Crystal & System & Method & Remark & Mean initial-state O 1s binding-energy shift (relative to the same atoms without the defect) [eV] \\
\hline
amorphous InGaZnO4 (cooled at 270 K/ps) & 13 O atoms (those within 4 Å of the defect) at an O vacancy (charge 0; the missing O was bonded to 1 In, 1 Ga and 2 Zn; nearest metals Zn at 1.8 Å, Ga at 1.9 Å, In at 2.0 Å, Zn at 2.5 Å and Zn at 3.7 Å) & r2SCAN & not checked against measurements; a learned potential made the glass & 0.06 \\